We ran r2SCAN meta-GGA on EuCo2P2 (I4/mmm, tetragonal) and found that its shear modulus is 49 GPa.
We ran r2SCAN meta-GGA on Tb2Mg3Ru (P4/mmm, tetragonal) (remark: 4f moments left out) and found that its magnetic moment is 0.00 μB per atom.